First-principles data

When ordered HgTe0.5S0.5 (P-4m2, #115) is calculated with LDA, the calculated E_gap is 0.0 eV. When the InPb4Te5 (110) surface (I4/mmm, #139) (6.4 Å film) is calculated with r2SCAN (remark: doubtful: it includes the strain energy of another functional's geometry), the surface energy per unit area is 0.2 J m-2.